Computed values

- Cl12 Mn1 V5 in #164, temperature: 300: Boltzmann equation in r²SCAN+U+rVV10 average phonon linewidth-to-frequency ratio at 300 K from the Boltzmann transport equation with r2SCAN+U 1.20 %
- K4Cu3O2(BO3) in P21/m, temperature: 300: Boltzmann equation in r²SCAN+U average phonon linewidth-to-frequency ratio at 300 K from the Boltzmann transport equation with r2SCAN+U 7.76 %, κ_C/(κ_P + κ_C) at T = 300 K (r2SCAN+U phonon BTE) 59.83 %
- Cs3 Mn1 O4 in #62, temperature: 300: Boltzmann equation in r²SCAN+U average phonon linewidth-to-frequency ratio at 300 K from the Boltzmann transport equation with r2SCAN+U 16.8 %
- Ni1 O7 Si2 Sn1 in #5, temperature: 300: Boltzmann equation in r²SCAN+U average phonon linewidth-to-frequency ratio at 300 K from the Boltzmann transport equation with r2SCAN+U 3.00 %, κ_C/(κ_P + κ_C) at T = 300 K (r2SCAN+U phonon BTE) 11.00 %